First-principles data

formula  symmetry  case  functional  remark  result
m-ZrO2 (space group P21/c) with substitutional La at 12.5% and Ti at 6.25% of cation sites plus charge-compensating vacancies at 3.12% of O sites  -  0 GPa, Zr26La4Ti2O62 quasirandom supercell, single configuration  GGA-PBEsol  not checked against measurements  shortest pseudocubic lattice parameter 5.174 Å; intermediate axis length of the pseudocubic unit cell 5.221 Å; largest of the three pseudocubic cell lengths 5.346 Å
SiI3OCH3 adspecies on the Si termination of NbSi2(10-12)  -  -  detailed balance with unit sticking on rev-vdW-DF2  this method missed its lab check on binding energies  log10 of the desorption rate constant in s⁻¹ at 200 °C 10.1; log10 of the desorption rate constant in s⁻¹ at 300 °C 11.4; log10 of the desorption rate constant in s⁻¹ at 400 °C 12.3
low quartz (SiO2)  -  complex of O-site S and Si-site Mg, charge -2, atom: S with 1 Si at 2.00 Å and 1 Mg at 2.37 Å, part of the defect  PBEsol ΔSCF on r²SCAN geometries  such values missed their lab check, which had only other elements  S 2p XPS chemical shift vs. S on the O site (q = 0) -3.18 eV
indium zinc oxide (amorphous, 1 In per 1 Zn)  -  O atom (bonded to 1 In and 3 Zn at 1.95 to 2.08 Å), undefected host, quenched structure no. 2  r2SCAN meta-GGA  such values missed their lab check; a learned potential made the glass  ¹⁷O quadrupole coupling C_Q (eQV_zz/h) -3.21 MHz; asymmetry parameter η of the electric field gradient tensor 0.51
Si  -  complex of a Zn substitutional and a B substitutional, lowest-energy configuration for each charge state  HSE06 hybrid DFT  the spin is unsure  formation energy relative to the unstrained crystal at -1.5% hydrostatic volume strain, defect charge 0 -75 meV; formation energy relative to the unstrained crystal at +1.5% hydrostatic volume strain, defect charge 0 59 meV; formation energy relative to the unstrained crystal at +2% biaxial strain in the (001) plane, most stable orientation, defect charge 0 -3 meV; change in defect formation energy at -1% strain under uniaxial stress along [110] for charge state 0, most favorable orientation -65 meV; change in defect formation energy at +1% strain under uniaxial stress along [110] for charge state 0, most favorable orientation -21 meV
beta-Ga2O3  C2/m, no. 12  complex of an O vacancy defect and O-site N, charge 0, spin 1/2, on the O site with 3 Ga at a mean 1.91 Å and the O site with 4 Ga at a mean 2.01 Å, about Cs symmetry, nucleus: Ga with 3 O at 1.85 to 1.88 Å, with the most spin  HSE06 hybrid DFT  this charge is never the stable one; the isotropic part lacks core polarization  isotropic hyperfine parameter a(⁶⁹Ga) 2589 MHz; ⁶⁹Ga anisotropic hyperfine parameter b (A∥ = a + 2b) 80.5 MHz
amorphous In-Ga-Zn oxide (In:Ga:Zn = 1:1:2)  -  H atom (neighbours Zn at 1.67 Å (which has 3 O), Zn at 1.86 Å (5 O), In at 2.15 Å (4 O); nearest O at 2.46 and 2.50 Å) at interstitial H (charge -1; as H on metal; nearest metals Zn at 1.7 Å, Zn at 1.9 Å, In at 2.2 Å, Zn at 2.7 Å and Ga at 3.5 Å)  r2SCAN meta-GGA  such values missed their lab check, which had only other elements; a learned potential made the glass; usually not the lowest form at this charge  nuclear quadrupole coupling constant C_Q of ²H 0.043 MHz; asymmetry parameter η of the electric field gradient tensor 0.41
T-phase (P42/nmc) Hf0.5Zr0.5O2 (101) film with 6 layers of metal ions and vacuum on both sides  -  indexed on a 3.6 × 3.6 × 5.2 Å cell, Hf and Zr in alternate planes, bare, doped with 1 Ti for Hf per 45 Å² cell, dopants in the outermost cation layer  r²SCAN+rVV10  not checked against measurements; the doped film is only metastable  doping reaction energy (reactant: rutile TiO2, by-product: monoclinic HfO2) 0.184 eV per Ti; doping-induced change in the vacuum level difference (dopant-side surface minus opposite surface) -0.21 eV